Calculated properties

Crystal & Symmetry & Functional & Remark & Result & experiment \\
\hline
MgMnIrO$_6$ & P312, trigonal & r²SCAN & - & largest atomic magnetic moment 2.44 μB; magnetic polarization J 0.00 T & - \\
honeycomb-ordered Na$_3$Ni$_2$SbO$_6$ & - & r²SCAN+U & - & largest atomic magnetic moment 1.70 μB; magnetic polarization J 0.00 T; energy by which FM order is favored over the best competing order -2 meV per magnetic atom & - \\
LaMn2TaO6 & P42/n & r²SCAN & - & largest atomic magnetic moment 4.10 μB; magnetic polarization J 0.00 T; energy by which FM order is favored over the best competing order -34 meV per magnetic atom & - \\
CaScMoO$_4$ & P4$_1$22, tetragonal & r²SCAN+U & - & largest atomic magnetic moment 1.77 μB; magnetic polarization J 0.00 T; energy by which FM order is favored over the best competing order -44 meV per magnetic atom & - \\
NbV3O6 & R3 & r²SCAN+U & - & largest atomic magnetic moment 1.99 μB; magnetic polarization J 0.22 T; energy by which FM order is favored over the best competing order -119.6 meV per magnetic atom & - \\
MnTe & I4/mmm, tetragonal & r²SCAN+rVV10 & - & largest atomic magnetic moment 4.55 μB; magnetic polarization J 0.21 T; absolute spin polarisation at the Fermi level 22 %; energy by which FM order is favored over the best competing order -354.6 meV per magnetic atom & MnTe (NiAs type, P63/mmc): ordered moment 5 μB (for Mn) \\
FeCrO4 & I41md & PBE+U & - & largest atomic magnetic moment 3.25 μB; magnetic polarization J 0.39 T; absolute spin polarisation at the Fermi level 97 %; energy by which FM order is favored over the best competing order -6 meV per magnetic atom & - \\
Na$_2$CoGeO$_4$ & Pc, monoclinic & r²SCAN+U & the magnetic order is undecided & largest atomic magnetic moment 2.50 μB; magnetic polarization J 0.33 T; energy by which FM order is favored over the best competing order 0.0 meV per magnetic atom & Na2CoGeO4 (phase not stated): ordered moment 3 μB (for Co, 1.2 K) \\
Rb$_2$LiCuCl$_6$ & Fm-3m, cubic & r²SCAN+rVV10 & - & largest atomic magnetic moment 0.81 μB; magnetic polarization J 0.00 T; energy by which FM order is favored over the best competing order -38.6 meV per magnetic atom & - \\
CuCrF$_6$ & P312, trigonal & r²SCAN+U & - & largest atomic magnetic moment 2.19 μB; magnetic polarization J 0.14 T; energy by which FM order is favored over the best competing order -145 meV per magnetic atom & - \\
Mn$_6$FeOsIr$_2$ & I4$_1$md, tetragonal & r²SCAN & - & largest atomic magnetic moment 3.75 μB; magnetic polarization J 0.00 T; absolute spin polarisation at the Fermi level 0.0 %; energy by which FM order is favored over the best competing order -374 meV per magnetic atom & - \\
Mn$_2$FeBe$_3$ & P-3m1, trigonal & r²SCAN & - & largest atomic magnetic moment 2.74 μB; magnetic polarization J 1.47 T; absolute spin polarisation at the Fermi level 49 %; energy by which FM order is favored over the best competing order 36 meV per magnetic atom & - \\